{"compound": "tungsten disilicide", "space_group": "I4/mmm", "system": "Be impurity, Δμi ≤ 0 and vacancy E_f ≥ 0 as the only bounds on the rich limits, no limits from other compounds", "method": "RPBE on r²SCAN geometries", "remark": "not checked against measurements; may not be converged with the cell's size; this route is in doubt", "equilibrium interstitial diffusion activation energy Q in the W-rich limit, measured from its lowest-energy site [eV]": 5.35, "equilibrium interstitial diffusion activation energy Q in the Si-rich limit, measured from its lowest-energy site [eV]": 4.90}
{"compound": "niobium disilicide", "space_group": "P6222", "system": "Na impurity, Δμi ≤ 0 and vacancy E_f ≥ 0 as the only bounds on the rich limits, no limits from other compounds", "method": "PBEsol on r²SCAN geometries", "remark": "not checked against measurements", "equilibrium interstitial diffusion activation energy Q in the Nb-rich limit, measured from its lowest-energy site [eV]": 4.39, "equilibrium interstitial diffusion activation energy Q in the Si-rich limit, measured from its lowest-energy site [eV]": 4.75}
{"compound": "Ta4N5", "space_group": "I4/m", "system": "Os impurity, Δμi ≤ 0 and vacancy E_f ≥ 0 as the only bounds on the rich limits, no limits from other compounds", "method": "RPBE on r²SCAN geometries", "remark": "not checked against measurements", "equilibrium interstitial diffusion activation energy Q in the Ta-rich limit, measured from its lowest-energy site [eV]": 5.58, "equilibrium interstitial diffusion activation energy Q in the N-rich limit, measured from its lowest-energy site [eV]": 5.81}
{"compound": "titanium disilicide", "space_group": "Cmcm", "system": "Ge impurity, Δμi ≤ 0 and vacancy E_f ≥ 0 as the only bounds on the rich limits, no limits from other compounds", "method": "optB86b-vdW on r²SCAN geometries", "remark": "not checked against measurements", "equilibrium interstitial diffusion activation energy Q in the Ti-rich limit, measured from its lowest-energy site [eV]": 6.52, "equilibrium interstitial diffusion activation energy Q in the Si-rich limit, measured from its lowest-energy site [eV]": 5.67}
{"compound": "tantalum disilicide", "space_group": "P6222", "system": "Rh impurity, Δμi ≤ 0 and vacancy E_f ≥ 0 as the only bounds on the rich limits, no limits from other compounds", "method": "RPBE on r²SCAN geometries", "remark": "not checked against measurements", "equilibrium interstitial diffusion activation energy Q in the Ta-rich limit, measured from its lowest-energy site [eV]": 4.04, "equilibrium interstitial diffusion activation energy Q in the Si-rich limit, measured from its lowest-energy site [eV]": 4.34}
{"compound": "zirconium disilicide", "space_group": "Cmcm", "system": "Fe impurity, Δμi ≤ 0 and vacancy E_f ≥ 0 as the only bounds on the rich limits, no limits from other compounds", "method": "PBEsol on r²SCAN geometries", "remark": "not checked against measurements", "equilibrium interstitial diffusion activation energy Q in the Zr-rich limit, measured from its lowest-energy site [eV]": 4.01, "equilibrium interstitial diffusion activation energy Q in the Si-rich limit, measured from its lowest-energy site [eV]": 4.01}
{"compound": "iridium monosilicide", "space_group": "Pnma", "system": "Au impurity, Δμi ≤ 0 and vacancy E_f ≥ 0 as the only bounds on the rich limits, no limits from other compounds", "method": "RPBE on r²SCAN geometries", "remark": "not checked against measurements", "equilibrium interstitial diffusion activation energy Q in the Ir-rich limit, measured from its lowest-energy site [eV]": 2.96, "equilibrium interstitial diffusion activation energy Q in the Si-rich limit, measured from its lowest-energy site [eV]": 4.28}
{"compound": "tungsten carbide", "space_group": "P-6m2", "system": "Au impurity, Δμi ≤ 0 and vacancy E_f ≥ 0 as the only bounds on the rich limits, no limits from other compounds", "method": "PBEsol on r²SCAN geometries", "remark": "not checked against measurements", "equilibrium interstitial diffusion activation energy Q in the W-rich limit, measured from its lowest-energy site [eV]": 10.30, "equilibrium interstitial diffusion activation energy Q in the C-rich limit, measured from its lowest-energy site [eV]": 10.79}
{"compound": "zirconium monocarbide", "space_group": "Fm-3m", "system": "Cr impurity, Δμi ≤ 0 and vacancy E_f ≥ 0 as the only bounds on the rich limits, no limits from other compounds", "method": "r²SCAN", "remark": "not checked against measurements", "equilibrium interstitial diffusion activation energy Q in the Zr-rich limit, measured from its lowest-energy site [eV]": 5.01, "equilibrium interstitial diffusion activation energy Q in the C-rich limit, measured from its lowest-energy site [eV]": 6.16}
{"compound": "tungsten mononitride", "space_group": "Pm-3m", "system": "In impurity, Δμi ≤ 0 and vacancy E_f ≥ 0 as the only bounds on the rich limits, no limits from other compounds", "method": "r²SCAN", "remark": "not checked against measurements", "equilibrium interstitial diffusion activation energy Q in the W-rich limit, measured from its lowest-energy site [eV]": 6.23, "equilibrium interstitial diffusion activation energy Q in the N-rich limit, measured from its lowest-energy site [eV]": 7.19}
{"compound": "dinickel silicide", "space_group": "Pnma", "system": "Pd impurity, Δμi ≤ 0 and vacancy E_f ≥ 0 as the only bounds on the rich limits, no limits from other compounds", "method": "RPBE on r²SCAN geometries", "remark": "not checked against measurements; this route is in doubt", "equilibrium interstitial diffusion activation energy Q in the Ni-rich limit, measured from its lowest-energy site [eV]": 3.80, "equilibrium interstitial diffusion activation energy Q in the Si-rich limit, measured from its lowest-energy site [eV]": 4.57}
{"compound": "Mo3Si", "space_group": "Pm-3n", "system": "dissolved Ag, rich limits set by the pure elements or spontaneous vacancies, ignoring other compounds", "method": "RPBE on r²SCAN geometries", "remark": "not checked against measurements", "equilibrium interstitial diffusion activation energy Q in the Mo-rich limit, measured from its lowest-energy site [eV]": 7.34, "equilibrium interstitial diffusion activation energy Q in the Si-rich limit, measured from its lowest-energy site [eV]": 6.20}
{"compound": "trinickel silicide", "space_group": "Pm-3m", "system": "Os impurity, Δμi ≤ 0 and vacancy E_f ≥ 0 as the only bounds on the rich limits, no limits from other compounds", "method": "optB86b-vdW on r²SCAN geometries", "remark": "not checked against measurements; this route is in doubt", "equilibrium interstitial diffusion activation energy Q in the Ni-rich limit, measured from its lowest-energy site [eV]": 4.34, "equilibrium interstitial diffusion activation energy Q in the Si-rich limit, measured from its lowest-energy site [eV]": 4.88}
{"compound": "hafnium monocarbide", "space_group": "Fm-3m", "system": "Pt impurity, Δμi ≤ 0 and vacancy E_f ≥ 0 as the only bounds on the rich limits, no limits from other compounds", "method": "r²SCAN", "remark": "not checked against measurements", "equilibrium interstitial diffusion activation energy Q in the Hf-rich limit, measured from its lowest-energy site [eV]": 7.11, "equilibrium interstitial diffusion activation energy Q in the C-rich limit, measured from its lowest-energy site [eV]": 6.62}
{"compound": "TaN", "space_group": "P-62m", "system": "dissolved Li, rich limits set by the pure elements or spontaneous vacancies, ignoring other compounds", "method": "PBEsol on r²SCAN geometries", "remark": "not checked against measurements; may not be converged with the cell's size; this route is in doubt", "equilibrium interstitial diffusion activation energy Q in the Ta-rich limit, measured from its lowest-energy site [eV]": 4.94, "equilibrium interstitial diffusion activation energy Q in the N-rich limit, measured from its lowest-energy site [eV]": 7.63}
{"compound": "zirconium diboride", "space_group": "P6/mmm", "system": "Si impurity, Δμi ≤ 0 and vacancy E_f ≥ 0 as the only bounds on the rich limits, no limits from other compounds", "method": "r²SCAN", "remark": "not checked against measurements; may not be converged with the cell's size; this route is in doubt", "equilibrium interstitial diffusion activation energy Q in the Zr-rich limit, measured from its lowest-energy site [eV]": 11.18, "equilibrium interstitial diffusion activation energy Q in the B-rich limit, measured from its lowest-energy site [eV]": 9.58}
{"compound": "MoP", "space_group": "P-6m2", "system": "dissolved Nb, rich limits set by the pure elements or spontaneous vacancies, ignoring other compounds", "method": "PBEsol on r²SCAN geometries", "remark": "not checked against measurements", "equilibrium interstitial diffusion activation energy Q in the Mo-rich limit, measured from its lowest-energy site [eV]": 8.67, "equilibrium interstitial diffusion activation energy Q in the P-rich limit, measured from its lowest-energy site [eV]": 10.19}
{"compound": "divanadium nitride", "space_group": "P-31m", "system": "Mg impurity, Δμi ≤ 0 and vacancy E_f ≥ 0 as the only bounds on the rich limits, no limits from other compounds", "method": "RPBE on r²SCAN geometries", "remark": "not checked against measurements", "equilibrium interstitial diffusion activation energy Q in the V-rich limit, measured from its lowest-energy site [eV]": 5.95, "equilibrium interstitial diffusion activation energy Q in the N-rich limit, measured from its lowest-energy site [eV]": 7.22}
{"compound": "Zr", "space_group": "P63/mmc", "system": "dissolved Ir", "method": "RPBE on r²SCAN geometries", "remark": "the same calculation in r2SCAN missed its lab check; this route is in doubt", "activation energy for interstitial diffusion at equilibrium, referenced to the most stable site [eV]": 1.17}
{"compound": "molybdenum monocarbide", "space_group": "P-6m2", "system": "Fe impurity, Δμi ≤ 0 and vacancy E_f ≥ 0 as the only bounds on the rich limits, no limits from other compounds", "method": "RPBE on r²SCAN geometries", "remark": "not checked against measurements", "equilibrium interstitial diffusion activation energy Q in the Mo-rich limit, measured from its lowest-energy site [eV]": 5.27, "equilibrium interstitial diffusion activation energy Q in the C-rich limit, measured from its lowest-energy site [eV]": 5.64}
{"compound": "Nb4N3", "space_group": "I4/mmm", "system": "Pd impurity, Δμi ≤ 0 and vacancy E_f ≥ 0 as the only bounds on the rich limits, no limits from other compounds", "method": "r²SCAN", "remark": "not checked against measurements", "equilibrium interstitial diffusion activation energy Q in the Nb-rich limit, measured from its lowest-energy site [eV]": 4.84, "equilibrium interstitial diffusion activation energy Q in the N-rich limit, measured from its lowest-energy site [eV]": 6.47}
{"compound": "diniobium nitride", "space_group": "P-31m", "system": "Ti impurity, Δμi ≤ 0 and vacancy E_f ≥ 0 as the only bounds on the rich limits, no limits from other compounds", "method": "r²SCAN", "remark": "not checked against measurements", "equilibrium interstitial diffusion activation energy Q in the Nb-rich limit, measured from its lowest-energy site [eV]": 7.38, "equilibrium interstitial diffusion activation energy Q in the N-rich limit, measured from its lowest-energy site [eV]": 8.96}
{"compound": "Ta2C", "space_group": "P-3m1", "system": "dissolved Na, rich limits set by the pure elements or spontaneous vacancies, ignoring other compounds", "method": "r²SCAN", "remark": "not checked against measurements", "equilibrium interstitial diffusion activation energy Q in the Ta-rich limit, measured from its lowest-energy site [eV]": 5.84, "equilibrium interstitial diffusion activation energy Q in the C-rich limit, measured from its lowest-energy site [eV]": 6.94}
{"compound": "vanadium mononitride", "space_group": "P-6m2", "system": "Ta impurity, Δμi ≤ 0 and vacancy E_f ≥ 0 as the only bounds on the rich limits, no limits from other compounds", "method": "PBEsol on r²SCAN geometries", "remark": "not checked against measurements; this route is in doubt", "equilibrium interstitial diffusion activation energy Q in the V-rich limit, measured from its lowest-energy site [eV]": 12.80, "equilibrium interstitial diffusion activation energy Q in the N-rich limit, measured from its lowest-energy site [eV]": 15.55}